When LaAgSi (I41md) is calculated with LDA (remark: doubtful: it includes the strain energy of another functional's geometry), the formation energy is -0.52 eV per atom.
We ran PET-OMat-S (machine-learned potential) on D0a NbNi$_{3}$ and found that its lowest optical phonon at the zone centre (negative if imaginary) is 130.7 cm⁻¹.